Calculated properties

SiH3(NMe2) adsorbed on β-Si3N4(0001) with 6.0 OH and 6.0 NH per nm² (non-dissociative adsorption, θ = 0.67 nm⁻²) was studied in RPBE-D3//r²SCAN+rVV10 (remark: not checked against measurements; the surface is metastable, as it has a lower form), where its energy of adsorption, negative when adsorption is favorable equals -0.65 eV.

Within HSE06-D3//r²SCAN+rVV10, trisilylamine adsorbed on bare α-quartz SiO2(0001), closed by siloxane bridges (non-dissociative adsorption, θ = 0.70 nm⁻²) (remark: not checked against measurements) is found to have an energy of adsorption, negative when adsorption is favorable of -0.61 eV.

Within optB88-vdW//rev-vdW-DF2, CH4/Al3Ta(110) (Al-terminated) (remark: the same calculation in rev-vdW-DF2 missed its lab check) is found to have an E_ad (negative = bound) of -0.17 eV.

Mo(CO)6 adsorbed on fluorinated monoclinic HfO2(001), with 7.6 bridging F per nm² (coverage 0.95 per nm², intact) was studied in RPA@PBEsol//r²SCAN+rVV10 (remark: not checked against measurements; one of several forms of this termination; the surface is metastable, as it has a lower form), where its energy of adsorption, negative when adsorption is favorable equals -0.82 eV.

Within r²SCAN+rVV10//rev-vdW-DF2, CH3NH2/NiSi2(111) (Si-terminated) (remark: the same calculation in rev-vdW-DF2 missed its lab check) is found to have an E_ad (negative = bound) of -1.26 eV and a formation energy referenced to gas-phase CH4, NH3 and H2 of -0.11 eV.

Within optB88-vdW//rev-vdW-DF2, CH3C(CH3)O adsorbed on the Ni(111) surface (remark: the same calculation in rev-vdW-DF2 missed its lab check) is found to have an E_ad (negative = bound) of -0.83 eV and a formation energy referenced to gas-phase CH4, H2O and H2 of 1.98 eV.

SiMe3Cl adsorbed on Si0.5Ge0.5(100)-(2×1), with one Cl on each dimer atom (coverage 0.82 per nm², intact) was studied in ωB97M-V//r²SCAN+rVV10 (remark: not checked against measurements; one random arrangement of the alloy), where its energy of adsorption, negative when adsorption is favorable equals -0.34 eV.

Within rev-vdW-DF2, CF4 adsorbed on the W(110) surface (remark: this method missed its lab check) is found to have an E_ad (negative = bound) of -0.14 eV and a formation energy referenced to gas-phase HF, CH4 and H2 of 2.37 eV.